{"formula": "c-boron nitride", "case": "point defect N(B), charge -1, spin 1/2, about Cs symmetry, nucleus: B with 4 N at 1.54 to 1.56 Å, 4.23 Å from the atom with the most spin, mean of 2 alike", "xc": "DD-PBE0 on HSE06 geometries", "isotropic ¹¹B hyperfine coupling constant [MHz]": 3.17, "dipolar hyperfine coupling T of ¹¹B (A∥ = a_iso + 2T) [MHz]": 0.96, "C_Q(¹¹B) [MHz]": 0.16, "spin-up minus spin-down electron count in the atom's Voronoi cell [electrons]": 0.004}